First-principles data

Al1 Pt1 Zr4 (I422) was studied in DFT (r2SCAN), where its ε″ (interband, 3 eV) equals 12 and its ε″ (interband, 5 eV) equals 10.
Ba1 In1 Rh1 Sn1 (R3m) was studied in DFT (r2SCAN), where its ε″ (interband, 3 eV) equals 7.9 and its ε″ (interband, 5 eV) equals 6.4.
Cd1 Mn7 O12 (Im-3) was studied in r2SCAN+U, where its ε″ (interband, 3 eV) equals 2.0 and its ε″ (interband, 5 eV) equals 8.3.
Ga3Al7 (C2/m) was studied in DFT (r2SCAN), where its ε″ (interband, 0.5 eV) equals 167, its ε″ (interband, 0.75 eV) equals 65, its ε″ (interband, 1 eV) equals 36, its ε″ (interband, 1.25 eV) equals 29, its ε″ (interband, 1.5 eV) equals 50 and its ε″ (interband, 2 eV) equals 24.
Ir2 Sc7 Se2 (Imm2) was studied in DFT (r2SCAN), where its ε″ (interband, 0.5 eV) equals 47, its ε″ (interband, 0.75 eV) equals 38, its ε″ (interband, 1 eV) equals 32, its ε″ (interband, 1.25 eV) equals 27, its ε″ (interband, 1.5 eV) equals 19 and its ε″ (interband, 2 eV) equals 13.
Ga5 Ni2 Zr1 (I4/mmm) was studied in DFT (r2SCAN), where its ε″ (interband, 0.5 eV) equals 36, its ε″ (interband, 0.75 eV) equals 36, its ε″ (interband, 1 eV) equals 34, its ε″ (interband, 1.25 eV) equals 26, its ε″ (interband, 1.5 eV) equals 27 and its ε″ (interband, 2 eV) equals 26.
Within DFT (r2SCAN), Y2Ag3ZnAl4 (P-4m2) is found to have an ε″ (interband, 3 eV) of 12 and an ε″ (interband, 5 eV) of 6.3.
CrAl2 (Cmcm) was studied in DFT (r2SCAN), where its ε″ (interband, 0.5 eV) equals 14, its ε″ (interband, 0.75 eV) equals 20, its ε″ (interband, 1 eV) equals 22, its ε″ (interband, 1.25 eV) equals 25, its ε″ (interband, 1.5 eV) equals 27 and its ε″ (interband, 2 eV) equals 23.
Within DFT (r2SCAN), Sc2 Sn3 Zn3 (Pmmm) is found to have an ε″ (interband, 3 eV) of 13 and an ε″ (interband, 5 eV) of 8.5.
Bi1 Ga1 Pd5 (P4/mmm) was studied in DFT (r2SCAN), where its ε″ (interband, 0.5 eV) equals 24, its ε″ (interband, 0.75 eV) equals 57, its ε″ (interband, 1 eV) equals 63, its ε″ (interband, 1.25 eV) equals 52, its ε″ (interband, 1.5 eV) equals 40 and its ε″ (interband, 2 eV) equals 25.
Ag1 Au1 Pt2 (P4mm) was studied in DFT (r2SCAN), where its ε″ (interband, 3 eV) equals 11 and its ε″ (interband, 5 eV) equals 4.9.
Bi1 O6 Sb1 Sc1 (P-31c) was studied in DFT (r2SCAN), where its ε″ (interband, 0.5 eV) equals 0.41, its ε″ (interband, 0.75 eV) equals 0.05, its ε″ (interband, 1 eV) equals 0.50, its ε″ (interband, 1.25 eV) equals 1.4, its ε″ (interband, 1.5 eV) equals 1.3 and its ε″ (interband, 2 eV) equals 1.9.